Simulation summary

When an In atom (bonded to 5 O at 2.07 to 2.49 Å) in amorphous InGaZnO4 of low density (5.53 g/cm³) (defect-free, quenched sample 7) is calculated with r²SCAN (remark: such values missed their lab check, which had only other elements; a learned potential made the glass), the quadrupole coupling C_Q of ¹¹⁵In is 150 MHz and the field-gradient asymmetry η is 0.27.

When an In atom (bonded to 5 O and 1 H; to 5 O without the defect; 2.44 Å from the defect) at interstitial H (charge -1; as H on metal; nearest metals In at 1.9 Å, In at 1.9 Å, In at 2.4 Å, Zn at 2.7 Å and In at 3.0 Å) in amorphous In-Ga-Zn-O (In:Ga:Zn = 10:1:1) is calculated with HSE06 on r²SCAN geometries (remark: such values missed their lab check, which had only other elements; a learned potential made the glass; usually not the lowest form at this charge), the quadrupole coupling C_Q of ¹¹⁵In is 244 MHz.

When an In-on-Hf substitution (In_Hf) in baddeleyite-type HfO2 (charge 0, spin 1/2, about C1 symmetry, nucleus: Hf with 7 O at 2.05 to 2.25 Å, 2.11 Å from the atom with the most spin) is calculated with PBEsol on HSE06 geometries (remark: a lower, rearranged state exists; the isotropic part lacks core polarization), the isotropic ¹⁷⁷Hf hyperfine coupling a is -12.1 MHz and the axial ¹⁷⁷Hf hyperfine coupling b (A∥ = a + 2b) is -0.40 MHz.

When the band of the antisymmetric N-H stretch of weakly hydrogen-bonded NH2 bonded to Al (3 modes per cell) at the reacting site after the step N-H* + HfCl4 → N-HfCl3* + HCl on (10-10) surface of AlN with one NH2 group bonded to each outermost aluminum and one hydrogen atom to each outermost nitrogen (in-plane cell area of 0.9 nm²) is calculated with HSE06-D3(BJ) (remark: not checked against measurements; the product may have lower forms), the infrared intensity (per cell, field normal to the surface) is 1.2 km/mol.

When a surface Mo atom (bonded to 2 O and 10 Mo, and to Cl of the adsorbate; 1.1 Å below the adsorbate-free surface's top heavy atom) beside reacted HCl (split into Cl (on Mo) and H (on Mo)) on half-monolayer (2×1) phase of O in triply coordinated sites on Mo(110) (areal coverage of 0.89 per square nanometer) is calculated with r²SCAN+rVV10 (remark: other products may be lower), the shortest bond length Mo-O is 2.05 Å, the longest bond length Mo-O is 2.08 Å, the shortest bond length Mo-Mo is 2.68 Å, the longest bond length Mo-Mo is 3.17 Å and the bond length Mo-Cl (to the adsorbate) is 2.59 Å.

We ran harmonic transition-state theory on optB88-vdW//rev-vdW-DF2 on CH2CHCCH2(ads) → CH2CCHCH(ads) + H(ads) on the Ru(10-15) surface (remark: the same calculation in rev-vdW-DF2 missed its lab check on barriers) and found that its log10 of the forward rate constant in s⁻¹ (200 °C) is 10.2, its log10 of the forward rate constant in s⁻¹ (300 °C) is 10.7, its log10 of the forward rate constant in s⁻¹ (400 °C) is 11.1 and its log10 of the backward rate constant in s⁻¹ (300 °C, per site at unit coverages) is 6.6.

When the gas-phase dissociative ionization e⁻ + GaMe2(OH2) → GaMe(OH2)⁺ + CH3 + 2 e⁻ is calculated with r²SCAN-D4//ωB97X-D3(BJ) (remark: not checked against measurements), the thermochemical threshold energy at 0 K is 8.34 eV.

We ran ωB97M-V//ωB97X-D3(BJ) on the gas-phase ion-pair formation e⁻ + ZrH2 → ZrH⁺ + H⁻ + e⁻ (remark: not checked against measurements) and found that its thermochemical threshold energy at 0 K is 8.71 eV.

We ran r²SCAN+rVV10 on the band of the bend of CH bonded to two C and Hf (mixed with the rock of CH3 bonded to N; the 3rd highest in wavenumber of 6 such; 2 modes per cell) at the reacting site after the step O-H* + HfCp(NMe2)3 → O-Hf(C5H5)(NMe2)2* + HNMe2 on hydroxylated (101) face of α-cristobalite SiO2 with 4.9 OH nm⁻² present as single silanols (in-plane cell area of 1.6 nm²) (remark: not checked against measurements; the product may have lower forms) and found that its infrared intensity (per cell, field normal to the surface) is 1.8 km/mol.

We ran CCSD(T)//PBE0-D3(BJ) on the gas-phase reaction AlH2(NCO) → AlH2 + NCO (remark: not checked against measurements) and found that its bond dissociation enthalpy at 298 K is 518.1 kJ/mol.

When the Sb-C pair (Sb_Si–C_i) in Si (charge +2, spin 1/2, about Cs symmetry, nucleus: Sb with 4 Si at 2.57 to 2.68 Å, part of the defect, 3.86 Å from the atom with the most spin) is calculated with DD-PBE0 on HSE06 geometries (remark: the isotropic part lacks core polarization), the isotropic ¹²¹Sb hyperfine coupling a is -16.4 MHz and the axial ¹²¹Sb hyperfine coupling b (A∥ = a + 2b) is 0.68 MHz.

We ran transition-state theory on r²SCAN+rVV10 on the reaction HfCp(NMe2)3 → Hf(C5H5)(NMe2)2* + NMe2* (HfCp(NMe2)3 = (cyclopentadienyl)tris(dimethylamido)hafnium) at a full inhibitor layer of butyl(dimethylamino)dimethylsilane (bound by SiMe2(nBu)(NMe2) → SiC8H20N* + ½ H2; 2.0 per nm²) on clean tungsten (110) surface (cell footprint 1.48 nm², gas pressure set to 10 Pa) (remark: not checked against measurements; from a constrained structure, not a true saddle; with estimated vibrations) and found that its log10 of the prefactor of the reaction from the adsorbed state in s⁻¹ (250 °C) is 8.2 and its log10 of the rate constant of the reaction from the adsorbed state in s⁻¹ (250 °C) is -32.3.

We ran HSE on a Si vacancy near the interface of SiO2 on 4H-SiC(11-20) (5.3 Å past interface 2 into 4H-SiC, position bonded to 4 carbon atoms) (remark: one site in one model; the defect moves or rebonds away from this site; this method missed its lab check; includes rebonding) and found that its vertical level above valence band of 4H-SiC (charge +1 to 0) is 2.65 eV, its relaxation energy after the vertical transition (charge +1 to 0) is 0.72 eV, its vertical level above valence band of 4H-SiC (charge 0 to +1) is 1.33 eV, its relaxation energy after the vertical transition (charge 0 to +1) is 0.60 eV and its mass-weighted displacement ΔQ between the charge states (+1/0) is 11.4 amu^½ Å.

When a free-standing 1.24 nm thick (111) film of NiSi2 in Fm-3m (12 atomic layers, both faces Si-terminated and cut 0.78 Å above the next Ni layer, with 8 F atoms/nm² adsorbed in an ordered layer on the top face) is calculated with PBEsol on rescaled r²SCAN geometries (remark: this method missed its lab check on elements' work functions), the work function (mean of the top and bottom faces) is 5.50 eV.